DFT results

gaseous InMe(NH2)2, name: diamido(methyl)indium
functional: r2SCAN-D4//ωB97X-D3(BJ)
remark: not checked against measurements; a structure keeps a stray imaginary mode
adiabatic ionisation potential (AIP): 7.92 eV

gaseous Co(CO)(NO)(PH3), name: carbonyl(nitrosyl)(phosphine)cobalt
functional: PBE0-D3(BJ)//ωB97X-D3(BJ)
remark: not checked against measurements
adiabatic ionisation potential (AIP): 6.88 eV
E(neutral) − E(anion) with both at the neutral equilibrium geometry: 0.67 eV
adiabatic electron affinity Eea: 1.10 eV
anion VDE: 1.41 eV

gaseous HCO, name: formyl radical
functional: CCSD(T)//ωB97X-D3(BJ)
adiabatic ionisation potential (AIP): 8.12 eV

gaseous CH3CH2CH2CH2CH2
functional: ωB97M-V//ωB97X-D3(BJ)
remark: not checked against measurements
adiabatic ionisation potential (AIP) for forming the rearranged cation: 6.82 eV

gaseous PtI, name: platinum monoiodide
functional: ωB97M-V//ωB97X-D3(BJ)
remark: not checked against measurements; includes a large, rough spin-orbit shift; the ion may have a lower form
adiabatic ionisation potential (AIP): 8.80 eV

gaseous YCl2(AsH3), name: (arsine)dichloroyttrium
functional: ωB97M-V//ωB97X-D3(BJ)
remark: not checked against measurements
adiabatic ionisation potential (AIP): 5.58 eV

gaseous GaMe2(tBu), name: (tert-butyl)dimethylgallium
functional: r2SCAN-D4//ωB97X-D3(BJ)
remark: not checked against measurements
adiabatic ionisation potential (AIP): 7.24 eV

gaseous CH3Si(O)(CH3)OSi(CH3)3
functional: ωB97M-V//ωB97X-D3(BJ)
remark: not checked against measurements
adiabatic ionisation potential (AIP) for forming the rearranged cation: 5.73 eV

gaseous BMe2(NEt2), name: (diethylamino)dimethylborane
functional: ωB97M-V//ωB97X-D3(BJ)
remark: not checked against measurements
adiabatic ionisation potential (AIP): 8.23 eV

gaseous HfCp, name: (cyclopentadienyl)hafnium
functional: PBE0-D3(BJ)//ωB97X-D3(BJ)
remark: not checked against measurements; a ground state's spin is unsure
adiabatic ionisation potential (AIP): 5.90 eV

gaseous AsF3, name: arsenic trifluoride
functional: B2GP-PLYP-D3(BJ)//ωB97X-D3(BJ)
remark: not checked against measurements
adiabatic ionisation potential (AIP): 12.30 eV
adiabatic electron affinity Eea: 0.63 eV
anion VDE: 2.87 eV

gaseous BMeF, name: fluoro(methyl)boron
functional: CCSD(T)//ωB97X-D3(BJ)
adiabatic ionisation potential (AIP): 6.92 eV